Calculated properties

free-standing (101) slab of polar orthorhombic (Pca21) Hf0.5Zr0.5O2 with 8 cation layers, polar axis c, Hf and Zr in alternate planes, 1×2 cell, with 1 × (F⁻ added on the positive face and O replaced by F on the negative face) per 74 Å² cell by PBEsol on r²SCAN+rVV10 geometries (remark: not checked against measurements; includes the effect of the field from its faces' net charge; the bare film is only metastable) -> energy change ΔE on adding charges to the faces of the bare film by uptake of HF and loss of H2O (per pair, negative when favoured) -4.476 eV